Simulation summary

HSE06 hybrid DFT predicts that a substitutional Ir impurity at the Al site in ordered Ga₀.₇₅Al₀.₂₅P (#215) (an ordered alloy) (remark: a charge may not be stable) has a highest stable charge state of 2 e and a lowest stable charge state of -2 e.
r²SCAN+rVV10 with HSE06 band edges predicts that a substitutional Pd impurity at the Al site in zinc-blende aluminum antimonide (remark: a further charge may be stable) has a highest stable charge state of 0.00 e.
HSE06 hybrid DFT gives a substitutional Ag impurity at the Zn site in ordered Mg₀.₅Zn₀.₅O (#26) (an ordered alloy) a highest stable charge state of 1 e and a lowest stable charge state of -1 e.
HSE06 hybrid DFT gives a substitutional Cr impurity at the Cd site in ordered Mg₀.₇₅Cd₀.₂₅Te (#215) (an ordered alloy) (remark: this method missed its lab check) a highest stable charge state of 1 e and a lowest stable charge state of -1 e.
r²SCAN with HSE06 band edges predicts that F at an interstitial site in c-indium oxide (remark: a lower state may be missing; the guest may have taken a host atom's site; a further charge may be stable) has a highest stable charge state of 1 e.
HSE06 hybrid DFT predicts that a substitutional Re impurity at the Al site in rhombohedral lanthanum aluminate (#167) has a highest stable charge state of 4 e and a lowest stable charge state of -2 e.
r²SCAN+rVV10 with HSE06 band edges gives a substitutional H impurity at the S site in orthorhombic antimony trisulfide (on the 4c site with 3 Sb neighbours at a mean 2.75 Å) (remark: a further charge may be stable; this method missed its lab check) a highest stable charge state of 1 e and a lowest stable charge state of -1 e.
HSE06 hybrid DFT gives a substitutional Pt impurity at the Y site in trigonal yttrium oxyfluoride (remark: a further charge may be stable; the carriers may be the host's own; a charge may not be stable) a highest stable charge state of 3 e.
HSE06 hybrid DFT predicts that Pd at an interstitial site in dysprosium oxide (#206) (remark: a further charge may be stable; a lower state may be missing; this method missed its lab check) has a highest stable charge state of 4 e and a lowest stable charge state of -2 e.
HSE06 hybrid DFT predicts that Pt at an interstitial site in ordered In₀.₁₂₅Al₀.₈₇₅N (#8) (an ordered alloy) (remark: a further charge may be stable; a lower state may be missing; this method missed its lab check) has a highest stable charge state of 4 e and a lowest stable charge state of 0.00 e.
r²SCAN+rVV10 with HSE06 band edges gives a substitutional Rh impurity at the Cd site in hexagonal cadmium selenide (remark: a charge may not be stable) a highest stable charge state of 2 e.
HSE06 hybrid DFT predicts that a substitutional vanadium impurity at the Al site in ordered In₀.₂₅Al₀.₇₅As (#215) (an ordered alloy) (remark: this method missed its lab check) has a highest stable charge state of 0.00 e and a lowest stable charge state of -1 e.
DD-RSH-CAM predicts that a substitutional Ce impurity at the Zr site in ordered Hf₀.₅Zr₀.₅O₂ (#65) (remark: the carriers may be the host's own; a charge may not be stable; a further charge may be stable; not checked against measurements) has a highest stable charge state of 1 e.
r²SCAN with HSE06 band edges predicts that Ir on Te's site in α-TeO2 (P41212) (remark: a further charge may be stable) has a highest stable charge state of 2 e.
r²SCAN with HSE06 band edges predicts that a substitutional Te impurity at the P site in ordered In₀.₅Al₀.₅P (#115) (remark: a further charge may be stable; this method missed its lab check) has a highest stable charge state of 1 e and a lowest stable charge state of 0.00 e.
HSE06 hybrid DFT predicts that Fe at an interstitial site in silicon carbodiimide nitride (#41) (remark: a lower state may be missing; this method missed its lab check) has a highest stable charge state of 2 e.
HSE06 hybrid DFT gives K at an interstitial site in 2H-molybdenum ditelluride (remark: a lower state may be missing; this method missed its lab check) a highest stable charge state of 1 e and a lowest stable charge state of 0.00 e.
HSE06 hybrid DFT predicts that a substitutional As impurity at the Al site in ordered Ga₀.₂₅Al₀.₇₅P (#215) (an ordered alloy) has a highest stable charge state of 2 e and a lowest stable charge state of 0.00 e.
HSE06 hybrid DFT predicts that a substitutional Ge impurity at the Al site in ordered AlSb₀.₁₂₅As₀.₈₇₅ (#216) (an ordered alloy, on the 16e site with 3 As + 1 Sb neighbours at a mean 2.49 Å) (remark: a further charge may be stable; this method missed its lab check) has a highest stable charge state of 1 e and a lowest stable charge state of 0.00 e.
DD-RSH-CAM predicts that K at an interstitial site in 1T-hafnium disulfide (#164) (remark: a lower state may be missing; this method missed its lab check) has a highest stable charge state of 1 e and a lowest stable charge state of 0.00 e.
DD-RSH-CAM gives a substitutional C impurity at the P site in ordered In₀.₂₅Al₀.₇₅P (#215) (an ordered alloy) (remark: this method missed its lab check) a highest stable charge state of 0.00 e and a lowest stable charge state of -1 e.
HSE06 hybrid DFT predicts that K on Zn's site in zinc-blende ZnSe (F-43m) (remark: not checked against measurements) has a highest stable charge state of 1 e and a lowest stable charge state of -1 e.
DD-RSH-CAM predicts that Li at an interstitial site in galena (lead sulfide) (#225) (remark: a lower state may be missing; this method missed its lab check) has a highest stable charge state of 1 e and a lowest stable charge state of 0.00 e.
r²SCAN+rVV10 with HSE06 band edges gives Mn at an interstitial site in cristobalite-like germanium diselenide (#122) (remark: a lower state may be missing; a further charge may be stable) a highest stable charge state of 2 e.